Simulation summary

compound; space group; system; functional; calculated electronic band gap [eV]
La₂Ni₃ZnSb₄; P4̄m2, #115; +1% uniaxial strain along [110], other dimensions held; OFR2; 0.00